Simulation summary

| Compound | System | Functional | Remark | Initial-state chemical shift of the O 1s binding energy from its mean in the defect-free film [eV] | O 1s binding energy shift without final-state effects, relative to the same atom in the absence of the defect [eV] |
|---|---|---|---|---|---|
| a-InGaZnO4 at a low density of 5.24 g/cm³ | O atom (neighbours Ga at 1.83 Å (which has 4 O), In at 1.99 Å (4 O), Zn at 2.04 Å (4 O); 2.85 Å from the defect) at an O vacancy (charge 0; the missing O was bonded to 2 In and 1 Zn; nearest metals In at 1.8 Å, Zn at 2.1 Å, In at 2.5 Å, Ga at 3.1 Å and Ga at 3.6 Å) | r²SCAN | not checked against measurements; a learned potential made the glass; with the core hole its sign may differ | 0.03 | 0.44 |